Simulation summary

Formula & Symmetry & System & Method & Remark & Result \\
\hline
a shorted capacitor of polar (Pca21) HfO2 (001) between Re(0001) electrodes & - & 8 cation planes thick, hcp Re strained to fit the film, abrupt single-domain model, polarization counted from cubic fluorite & PBEsol on r2SCAN+rVV10 geometries & the same calculation in r2SCAN+rVV10 missed its lab check; the electrode is strained by up to 5.3%; includes any change in the interface's bonding & change in electron Schottky barrier height on polarization reversal (P away from minus toward the electrode) -1.26 eV \\
amorphous In-Ga-Zn-O (In:Ga:Zn = 5:1:3) & - & Ga atom (bonded to 4 O; 3.37 Å from the defect) at an O vacancy holding one H (charge +1; as H on metal; the missing O was bonded to 3 In and 1 Zn; nearest metals Zn at 1.9 Å, In at 2.1 Å, In at 2.2 Å, In at 2.8 Å and Zn at 3.0 Å) & DFT (r2SCAN) & such values missed their lab check; a learned potential made the glass & nuclear quadrupole coupling constant C_Q of ⁷¹Ga -19.2 MHz; asymmetry parameter of the nuclear quadrupole interaction 0.56 \\
hydroxylated m-HfO$_2$($\bar{1}$11) with 2.3 terminal and 2.3 bridging OH groups per nm² & - & band of the bend of OH bonded to two Hf (the higher in wavenumber of 2 such; one mode per cell) at the reacting site before the step OH* + MeSO3H → O3SMe* + H2O, 1.3 nm² cell & DFT (PBEsol) & not checked against measurements & IR intensity per cell with the field normal to the surface 0.0 km/mol \\
α-quartz SiO$_2$(10$\bar{1}$0) with 7.6 vicinal silanols per nm² & - & gain peak (mostly the O-H stretch of hydrogen-bonded OH bonded to Hf and Si; the higher in wavenumber of 2 such) in the infrared difference spectrum (after less before, reacting groups only, field normal to the surface, 20 cm-1 line width) of the step O-H* + HfCl4 → O-HfCl3* + HCl, 1.3 nm² cell & r2SCAN+rVV10 & not checked against measurements; the product may have lower forms & increase in infrared intensity per cell (equivalent single line of the same height) 100 km/mol \\
HZO & No. 7 & N$_{O}$-Sc$_{Hf}$ pair, polar orthorhombic phase, Hf and Zr in alternate (001) planes, charge +1, spin 1/2, on the O site with 2 Hf and 1 Zr at a mean 2.11 Å, about C1 symmetry, nucleus: Sc with 6 O at 2.00 to 2.27 Å and 1 N at 2.08 Å, part of the defect, 2.08 Å from the atom with the most spin & DD-PBE0 on HSE06 geometries & - & spin-up minus spin-down electron count in the atom's Voronoi cell 0.001 electrons \\
amorphous In-Ga-Zn oxide (In:Ga:Zn = 1:4:1) & - & O atom (bonded to 1 In and 2 Ga; 3.75 Å from the defect) at interstitial H (charge -1; as H on metal; nearest metals Zn at 1.7 Å, Zn at 1.7 Å, Ga at 2.6 Å, Ga at 3.1 Å and In at 3.3 Å) & HSE06 on r2SCAN geometries & such values missed their lab check; a learned potential made the glass; usually not the lowest form at this charge & nuclear quadrupole coupling constant C_Q of ¹⁷O 5.48 MHz \\
amorphous InGaZnO4 of low density (5.24 g/cm³) & - & O atom (bonded to 1 In, 1 Ga and 1 Zn; 2.62 Å from the defect) at an O vacancy with one H 2.8 Å away (charge -1; as H on metal; the missing O was bonded to 2 Ga and 2 Zn; the metals nearest to the vacant site are Ga at 1.5 Å, Ga at 1.6 Å, Zn at 2.5 Å, Zn at 2.8 Å and Ga at 3.6 Å) & HSE06 on r2SCAN geometries & such values missed their lab check; a learned potential made the glass; metals trap two of the electrons, and in HSE06 such forms are almost never as stable as charge +1 & nuclear quadrupole coupling constant C_Q of ¹⁷O 5.44 MHz \\
fragmentation of surface-bound Ir(CH$_2$CHCH$_2$)$_3$ into surface-bound Ir(CH$_2$CHCH$_2$)$_2$ and CH$_2$CHCH$_2$ on the (211) face of iridium initially covered by 2.2 CH$_2$CHCH$_2$/nm² & - & 1.82 nm² cell & RPBE//rev-vdW-DF2 & the top lies below the separated reactants or products & transition-state level on the energy profile, with the gas-phase reactant as zero 1.06 eV; change in transition-state energy from the clean surface, with both energies relative to the gas 3.76 eV \\
the reaction SiF3CH3* → SiF2CH3* + F* on Co/Si-terminated CoSi2(110) & - & - & rev-vdW-DF2 & - & stretched Si-F bond length in the TS geometry (bond breaking) 1.76 angstrom; rigid-slab imaginary frequency at the first-order saddle point, given as a positive number 65 cm⁻¹; Q$_{ads}$^TS (Bader, net) -0.48 e; ZPVE correction to the forward barrier height -0.04 eV \\
a-Ga-Zn-O (cation ratio Ga:Zn = 5:1) & - & O atom (bonded to 3 Ga; 3.63 Å from the defect) at an O vacancy (charge +2; the missing O was bonded to 4 Ga; nearest metals Ga at 2.0 Å, Ga at 2.1 Å, Ga at 2.3 Å, Ga at 2.4 Å and Ga at 3.6 Å) & DFT (r2SCAN) & such values missed their lab check; a learned potential made the glass & nuclear quadrupole coupling constant C_Q of ¹⁷O 5.59 MHz; asymmetry parameter of the nuclear quadrupole interaction 0.58 \\
4H-SiC & P63mc & C on Si's site next to Ga on Si's site, 4H polytype, charge 0, spin 1/2, on the hexagonal site of Si and the quasi-cubic site of Si, about Cs symmetry, nucleus: C with 1 C at 1.68 Å and 3 Si at 1.93 Å, 2.59 Å from the atom with the most spin & PBEsol on HSE06 geometries & - & isotropic ¹³C hyperfine coupling constant 15.9 MHz; ¹³C anisotropic hyperfine parameter b (A∥ = a + 2b) 4.24 MHz; spin-up minus spin-down electron count in the atom's Voronoi cell 0.038 electrons \\
fluorine-on-oxygen substitutional defect in amorphous indium-gallium-zinc oxide (In:Ga:Zn molar ratio of 1:3:2) & - & at an O site originally bonded to Ga at 1.87 Å, In at 2.07 Å, In at 2.07 Å & hybrid DFT (HSE06) & a learned potential made the glass; not checked against measurements; one site in one model & Fermi level, counted upwards from the conduction band minimum, at which the ion takes two electrons and parts into a neutral O vacancy and a distant ion (charge +1) 0.10 eV \\
amorphous In-Ga-Zn-O (In:Ga:Zn = 10:1:1) & - & In atom (bonded to 5 O at 2.09 to 2.30 Å), defect-free, quenched sample 6 & LAK on r2SCAN geometries & such values missed their lab check, which had only other elements; a learned potential made the glass & ¹¹⁵In NQCC (C_Q) -247 MHz \\
hexagonal lanthana & - & point defect Co$_{La}$, net spin 6 μB at charge +2 and 5 μB at charge +1 & HISS & the same atoms are lower as another defect; the spin is unsure; the host itself traps this carrier about as well; this method missed its lab check & (+/2+) double donor level above the valence band 1.18 eV; (+/2+) double donor level below the conduction band 4.72 eV \\
N on O's site near the interface of amorphous Al2O3 on amorphous InGaZnO4 & - & 5.2 Å into the amorphous Al2O3 from interface 2, at a site bonded to 3 Al & HISS & one site in one model; a metastable level in HSE06; includes a wider rearrangement of the stack; not converged with the cell's size; an unsure charge correction; the same calculation in HSE06 missed its lab check & thermodynamic transition level ε(+3/+2) relative to the valence band maximum of amorphous InGaZnO$_4$ 2.23 eV \\
amorphous In-Ga-Zn oxide (In:Ga:Zn = 2:1:1) & - & O atom (bonded to 2 In and 1 Ga; 3.21 Å from the defect) at interstitial H (charge -1; as H on metal; nearest metals In at 1.8 Å, In at 2.7 Å, Zn at 2.8 Å, Zn at 2.9 Å and Zn at 3.5 Å) & DFT (r2SCAN) & not checked against measurements; a learned potential made the glass; usually not the lowest form at this charge; without the cell's charged background, about 0.2 eV higher per unit of positive charge; with the core hole its sign may differ & initial-state O 1s binding energy relative to the average for oxygen in the defect-free film -0.14 eV; O 1s binding energy shift without final-state effects, relative to the same atom in the absence of the defect 0.07 eV \\
OH-terminated amorphous Al$_2$O$_3$ (7.2 OH nm⁻²) & - & C atom (bonded to 3 H and C; one of 6 alike) of intact adsorbed W(NtBu)2(NMe2)2, coverage 0.45 per nm² & HSE06 ΔSCF on r2SCAN+rVV10 geometries & its lab check passed, but had no case like this; one small patch, and a learned potential made the glass; the surface is metastable, as it has a lower form; at best metastable, as a reacted form is lower & C 1s BE (vs. E$_{vac}$ of the adsorbate-free surface, one-point calibration to experiment) 289.95 eV \\
a shorted capacitor of polar (Pca21) Hf0.5Zr0.5O2 (001) between RuAl(110) electrodes & - & 8 cation planes thick, ordered alloy, CsCl-type RuAl strained to fit the film, abrupt single-domain model, polarization counted from cubic fluorite, with 1/2 F added for each outermost cation at its top interface, polarized toward the top interface & r2SCAN+rVV10 & not checked against measurements & P$_z$(mid-film structure) − P$_z$(cubic fluorite) at zero field 59.2 μC/cm²; displacement field D in the middle of the film 60.4 μC/cm²; mid-film strain along the film normal, referenced to bulk with identical in-plane lattice constants -0.3 %; bulk ⟨Δz⟩ (mean out-of-plane polar cation–anion offset) 0.29 angstrom \\
TiSi2 & Fddd & free-standing 0.87 nm thick (111) film, with a the shortest axis and c the longest, 14 atomic layers, both faces Si-terminated and cut 0.28 Å above the next Si layer, with 4.4 H atoms/nm² adsorbed in an ordered layer on the top face, 300 K, current along [1-10], by projection on atomic spheres & DFT (r2SCAN) & - & fraction of the ballistic conductance carried by layer 6 from the top (Si) 1.4 %; fraction of the ballistic conductance carried by layer 7 from the top (Si) 2.0 %; fraction of the ballistic conductance carried by layer 8 from the top (Si) 2.2 %; fraction of the ballistic conductance carried by layer 9 from the top (Si) 1.9 %; fraction of the ballistic conductance carried by layer 10 from the top (Ti) 20.6 %; fraction of the ballistic conductance carried by layer 11 from the top (Ti) 20.4 % \\
amorphous In-Zn oxide (In:Zn = 1:2) & - & O atom (bonded to 1 In and 3 Zn; 2.85 Å from the defect) at an O vacancy holding one H (charge -1; as H on metal; the missing O was bonded to 1 In and 3 Zn; nearest metals Zn at 1.9 Å, Zn at 2.1 Å, In at 2.3 Å, Zn at 2.4 Å and Zn at 2.8 Å) & DFT (r2SCAN) & such values missed their lab check; a learned potential made the glass; it may ionize in a larger cell; metals trap two of the electrons, and in HSE06 such forms are almost never as stable as charge +1 & nuclear quadrupole coupling constant C_Q of ¹⁷O -1.47 MHz; asymmetry parameter of the nuclear quadrupole interaction 0.57 \\
reaction 4 TiCpCl3(g) + 30 H2(g) → Ti(s) + 3 TiCl4(g) + 20 CH4(g) & - & - & RPBE//rev-vdW-DF2 & this method missed its lab check, putting depositions too far uphill & reaction energy without zero-point or thermal corrections -22.38 eV; ΔG$_{rxn}$ (200 °C, each gas at 1 bar) -12.73 eV; ΔG$_{rxn}$ (300 °C, each gas at 1 bar) -11.65 eV; ΔG$_{rxn}$ (400 °C, each gas at 1 bar) -10.46 eV \\
p(2×2) asymmetric-dimer model of clean Si(100) & - & one impact of a neutral 25 eV Kr atom, incident along the normal, aimed at a point 0.1 Å from the highest Si atom, on a line that passes 0.10 Å from Si at the top and 1.82 Å from Si 1.4 Å below the top, slab at 0 K, depths below the host's highest atom, negative above it & r2SCAN molecular dynamics & one trajectory, not a mean & E$_{kin}$ of the slab at 1.3 fs 0.00 eV; E$_{kin}$ of the slab at 9.9 fs 0.00 eV; E$_{kin}$ of the slab at 18.5 fs 0.03 eV; E$_{kin}$ of the slab at 27.4 fs 0.48 eV; E$_{kin}$ of the slab at 37.3 fs 5.76 eV; E$_{kin}$ of the slab at 51.5 fs 15.15 eV \\
amorphous In-Ga-Zn-O (In:Ga:Zn = 1:1:4) & - & H atom (neighbours Zn at 1.71 Å (which has 3 O), Zn at 1.75 Å (3 O), In at 2.30 Å (2 O); nearest O at 2.82 and 2.95 Å) at an O vacancy holding one H (charge 0; as H on metal; the missing O was bonded to 1 In and 2 Zn; nearest metals Zn at 1.8 Å, Zn at 1.9 Å, In at 2.5 Å, Zn at 2.8 Å and In at 3.0 Å) & HSE06 on r2SCAN geometries & not checked against measurements; a learned potential made the glass; this form is never the stable one in HSE06 & Fermi contact term of the ¹H hyperfine interaction 89 MHz; smallest-magnitude principal value of the ¹H hyperfine tensor 85.0 MHz; intermediate-magnitude principal value of the ¹H hyperfine tensor 86.0 MHz; principal hyperfine parameter A$_{ii}$ of ¹H (largest in magnitude) 96.0 MHz \\
bare MgO(100) & - & Si atom (bonded to 2 H and 2 N, and to O of the surface) of intact adsorbed SiH2(NHtBu)2, coverage 0.71 per nm² & r2SCAN ΔSCF on r2SCAN+rVV10 geometries & its lab check passed, but had no case like this & Si 2p3/2 BE (vs. E$_{vac}$ of the adsorbate-free surface, one-point calibration to experiment) 105.50 eV \\
amorphous In-Ga-Zn oxide (In:Ga:Zn = 3:1:1) & - & O atom (bonded to 4 In; 2.96 Å from the defect) at interstitial H (charge +1; as a hydroxyl; nearest metals In at 2.5 Å, Ga at 2.6 Å, Zn at 2.6 Å, In at 2.6 Å and In at 2.7 Å) & LAK on r2SCAN geometries & such values missed their lab check; a learned potential made the glass & nuclear quadrupole coupling constant C_Q of ¹⁷O 2.37 MHz \\
surface reaction Rh(hfac)(CO)$_2$* -> Rh(CF$_3$C(O)CC(CF$_3$)O)(CO)$_2$* + H* over the (111) facet of Rh precovered with 23.5 B per nm² & - & 1.57 nm² cell, hfac: hexafluoroacetylacetonate & harmonic transition-state theory on r2SCAN+rVV10//rev-vdW-DF2 & the same calculation in rev-vdW-DF2 missed its lab check on clean surfaces' barriers; the layer has a lower arrangement that the search missed; the barrier may be too high, as the path starts above the reactants' lowest state; the surface itself rearranges; the layer rearranges into a higher form than its reference, and a lower one may exist; the search may have missed a lower arrangement of the layer; only an estimate, as no saddle converged; the slab's lower magnetic state isn't used; may be too fast, as any rise to the separated fragments isn't counted & log10 of the reaction probability per gas-surface collision at 300 °C 0.0 \\
β-Si$_3$N$_4$(0001) (OH: 6.0 nm⁻², NH: 6.0 nm⁻²) & - & gain peak (mostly the antisymmetric deformation of CH3 bonded to N; the 3rd highest in wavenumber of 3 such) in the infrared difference spectrum (after less before, reacting groups only, field normal to the surface, 20 cm-1 line width) of the step O-H* + Hf(NMe2)4 → O-Hf(NMe2)3* + HNMe2, 1.5 nm² cell & r2SCAN+rVV10 & not checked against measurements; the product may have lower forms & increase in infrared intensity per cell (equivalent single line of the same height) 8.7 km/mol \\
bare TiN(100) & - & surface Ti atom (bonded to 5 N, and to Cl of the adsorbate; level with the adsorbate-free surface's top heavy atom; one of 3 alike) beside intact adsorbed MoOCl4, coverage 0.86 per nm² & r2SCAN ΔSCF on r2SCAN+rVV10 geometries & its lab check passed, but had no case like this; partly dissociated, with a bond stretched by over 18%; may be in another magnetic state; may include a change of magnetic state & ΔE$_B$(Ti 2p3/2) relative to the substrate line -0.74 eV; Ti 2p3/2 final-state shift vs. the substrate line -1.11 eV \\
gallium phosphide & - & point defect Ag$_{Ga}$, net spin 3 μB at charge +1 and 2 μB at charge 0 & DFT (r2SCAN) & the spin is unsure; a lower electronic state was found; one charge would lose its carrier to a band; such values missed their lab check & emission FWHM at 0 K for electron capture in charge state +1 0.12 eV \\
a-In-Zn-O (cation ratio In:Zn = 1:1) & - & O atom (bonded to 2 In and 2 Zn at 1.98 to 2.20 Å), defect-free, quenched sample 6 & r2SCAN with semicore states & such values missed their lab check; a learned potential made the glass & nuclear quadrupole coupling constant C_Q of ¹⁷O 3.70 MHz \\
zircon (ZrSiO$_4$) & - & point defect Al$_{Si}$, charge +1, spin 1, about C2 symmetry, nucleus: O with 1 Si at 1.63 Å and 2 Zr at 2.15 to 2.28 Å, 2.78 Å from the atom with the most spin, mean of 2 alike & r2SCAN on HSE06 geometries & a lower, rearranged state exists & eQV_zz/h at the ¹⁷O nucleus -2.20 MHz; spin-up minus spin-down electron count in the atom's Voronoi cell 0.046 electrons \\
adsorbate-free Pd(111) & - & F atom (bonded to C; one of 6 alike) of intact adsorbed hexafluoroacetylacetone (enol), coverage 0.95 per nm² & r2SCAN ΔSCF on r2SCAN+rVV10 geometries & not checked against measurements & core-level F 1s binding-energy shift (relative to F bonded to C in gaseous Hhfac, a mean over 6 such atoms, after adding the adsorbate-free surface's work function) -2.14 eV; initial-state part of the F 1s shift (relative to F bonded to C in gaseous Hhfac, a mean over 6 such atoms, after adding the adsorbate-free surface's work function) -0.09 eV; final-state (screening) part of the F 1s shift (relative to F bonded to C in gaseous Hhfac, a mean over 6 such atoms, after adding the adsorbate-free surface's work function) -2.05 eV \\